We ran HSE06 hybrid DFT on Ca3SbIBr2 in P4/mmm and found that its CBM effective mass is 0.35 m0.